Computed values

## alpha-aluminium oxide in #167, La–Cl complex (La_Al–Cl_O), charge 0, spin 1/2, about C1 symmetry, nucleus: O with 4 Al at 1.86 to 2.09 Å and 1 La at 2.81 Å, 2.81 Å from the atom with the most spin
r2SCAN on HSE06 geometries results
remark: this charge is never the stable one; in a test radical the isotropic part was over 25% off the all-electron value
a_iso(¹⁷O): -63.0 MHz
¹⁷O anisotropic HFCC A_aniso (A∥ = A_iso + 2A_aniso): -3.19 MHz

## monoclinic HfO2 in P21/c, Mg on Hf's site next to Nb on Hf's site, charge -2, spin 1/2, about C1 symmetry, nucleus: O with 1 Nb at 2.04 Å and 2 Hf at 2.04 to 2.14 Å, 2.04 Å from the atom with the most spin
r2SCAN on HSE06 geometries results
remark: in a test radical the isotropic part was over 25% off the all-electron value
a_iso(¹⁷O): -0.39 MHz
¹⁷O anisotropic HFCC A_aniso (A∥ = A_iso + 2A_aniso): -3.38 MHz

## m-zirconium oxide, Sc–Cl complex (Sc_Zr–Cl_O), charge +1, spin 1/2, on the O site with 3 Zr at a mean 2.09 Å, about C1 symmetry, nucleus: O with 2 Zr at 2.18 to 2.26 Å, 1 Sc at 2.30 Å and 1 Cl at 2.40 Å, with the most spin
r2SCAN on HSE06 geometries results
remark: this charge is never the stable one; in a test radical the isotropic part was over 25% off the all-electron value
a_iso(¹⁷O): -92.8 MHz
¹⁷O anisotropic HFCC A_aniso (A∥ = A_iso + 2A_aniso): -114 MHz

## monoclinic gallia, In–Fe complex (In_Ga–Fe_Ga), charge 0, spin 5/2, on the Ga site with 6 O at a mean 2.00 Å and the Ga site with 6 O at a mean 2.00 Å, about C1 symmetry, nucleus: O with 3 Ga at 1.86 to 2.07 Å and 1 Fe at 2.10 Å, 2.1 Å from the atom with the most spin
PBEsol on HSE06 geometries results
a_iso(¹⁷O): -9.83 MHz
¹⁷O anisotropic HFCC A_aniso (A∥ = A_iso + 2A_aniso): -2.59 MHz
electric quadrupole interaction constant eQV_zz/h of O-17: -2.64 MHz
local spin population from Voronoi analysis: 0.089 electrons